Simulation summary

formula; space group; functional; volume [Å3/atom]
In3Hf4N3; #166; r²SCAN; 16.2
Hg4Se3S5O28; #1; HSE06+D3; 14.1
HfTa2BeB5; #5; r²SCAN; 9.6
BaCo2GeSi; #107; r²SCAN; 19.1